Computed values

Ru at the Σ9 symmetric tilt GB in bcc Mo with boundary plane (114) and tilt axis [1-10], boundary loaded with 1.19 solute atoms per nm² / DFT (r2SCAN) (remark: this method missed its lab check) / segregation energy at the most stable site, relative to the most stable site in bulk Mo (negative = bound): -1.17 eV